Calculated properties

Au2Zn3 in P-3m1, Pd substituting for Au, 1 in 18
functional: HISS
N(E) within ~0.4 eV of EF: 0.302 states/eV per atom

SrLaCu₂Sb₂ in P3̄m1, trigonal
functional: PBEsol
elastic constant C33: 82.24 GPa
elastic constant C44: 38.57 GPa
VRH Poisson's ratio: 0.248
speed of sound (longitudinal, polycrystalline): 4.190 km s⁻¹
vt (polycrystal): 2.424 km s⁻¹
Debye temperature from elastic constants: 275.6 K